DFT results

Formula & System & Method & Remark & Bond dissociation energy at 0 K [eV] \\
\hline
gas-phase dissociation Pt(CO)3(py) → Pt(CO)2(py) + CO & py: pyridine & PBE0-D3(BJ)//ωB97X-D3(BJ) & not checked against measurements & 0.80 \\